DFT results

Compound	Case	Theory	Remark	Result
BuPO3H2 adsorbed on α-cristobalite SiO2(101) with 2.4 OSiMe3 and 2.4 OH per nm²	non-dissociative adsorption, θ = 0.61 nm⁻²	RPBE-D3//r2SCAN+rVV10	not checked against measurements; distant slab atoms move, so it may depend on the cell's size; one of several forms of this termination	ΔE<sub>ads</sub> (negative means binding) -1.08 eV
CHCOH adsorbed on Co(0001)	-	rev-vdW-DF2	this method missed its lab check	binding energy to the surface (negative if bound) -3.32 eV; formation energy relative to CH<sub>4</sub>(g), H<sub>2</sub>O(g) and H<sub>2</sub>(g) 2.18 eV
adsorbed SiH<sub>3</sub>(NiPr<sub>2</sub>) on a fluorinated monoclinic HfO<sub>2</sub> (-111) surface carrying 18.3 F atoms per nm²	non-dissociative adsorption, θ = 0.76 nm⁻²	rev-vdW-DF2//r2SCAN+rVV10	not checked against measurements; the surface is metastable, as it has a lower form; a bond of the surface opens	ΔE<sub>ads</sub> (negative means binding) -0.75 eV
adsorbed HCOOH on amorphous Al<sub>2</sub>O<sub>3</sub> at an OH coverage of 7.2 groups per nm²	non-dissociative adsorption, θ = 0.90 nm⁻²	ωB97M-V//r2SCAN+rVV10	not checked against measurements; one small patch, and a learned potential made the glass; the surface is metastable, as it has a lower form; at best metastable, as a reacted form is lower in r2SCAN+rVV10	ΔE<sub>ads</sub> (negative means binding) -1.21 eV
cyclo[C(CHCH3)CHCHCHCH] adsorbed on Ir(111) precovered with 5.8 O per nm²	lateral cell area: 1.03 nm²	r2SCAN+rVV10//rev-vdW-DF2	the same calculation in rev-vdW-DF2 missed its lab check on clean surfaces	binding energy to the surface (negative if bound) -3.76 eV; shift in adsorption energy vs. the clean surface (positive if weaker) 0.50 eV
atomic H adsorbed on fluorinated wurtzite ZnO(10-10), with 11.9 F per nm²	coverage 0.75 per nm²	r2SCAN+rVV10	not checked against measurements; a self-trapped state could be lower; the gap nearly closes, so it's sensitive to the cell and method; the surface is metastable, as it has a lower form; a bond of the surface opens	ΔE<sub>ads</sub> (negative means binding) -2.63 eV; adsorption energy referenced to half a gas-phase H<sub>2</sub> molecule -0.29 eV
MoF<sub>6</sub> adsorbed on a β-Si<sub>3</sub>N<sub>4</sub>(0001) surface terminated with 6.0 OH nm⁻² and 6.0 NH nm⁻²	non-dissociative adsorption, θ = 0.67 nm⁻²	RPA@PBEsol//r2SCAN+rVV10	not checked against measurements; the surface is metastable, as it has a lower form; a bond of the surface opens	ΔE<sub>ads</sub> (negative means binding) -0.37 eV
TaCl5 adsorbed on Si(100)-(2×1), with one H on each dimer atom	coverage 0.85 per nm², intact	ωB97M-V//r2SCAN+rVV10	not checked against measurements	ΔE<sub>ads</sub> (negative means binding) -0.86 eV